DFT results

formula	space group	system	functional	remark	initial-state shift in C 1s core-electron binding energy (ΔCEBE) from its perfect-crystal value, for a single atom 1.7 Å from the defect center [eV]	initial-state shift in C 1s core-electron binding energy (ΔCEBE) from its perfect-crystal value, for a single atom 1.9 Å from the defect center [eV]	initial-state C 1s core-level binding-energy shift relative to the perfect crystal, averaged over 2 atoms 2.3 Å from the defect center [eV]	initial-state Si 2p core-level binding-energy shift relative to the perfect crystal, averaged over 2 atoms 2.8 Å from the defect center [eV]	initial-state Si 2p core-level binding-energy shift relative to the perfect crystal, averaged over 2 atoms 2.9 Å from the defect center [eV]	initial-state shift in Si 2p core-electron binding energy (ΔCEBE) from its perfect-crystal value, for a single atom 3.0 Å from the defect center [eV]
4H-SiC	P63mc	Al on Si's site next to interstitial H, 4H polytype, charge 0, on the Si site with 4 C at 1.88 to 1.89 Å	r2SCAN	such values missed their lab check	0.56	-0.41	-0.55	0.05	-0.06	0.23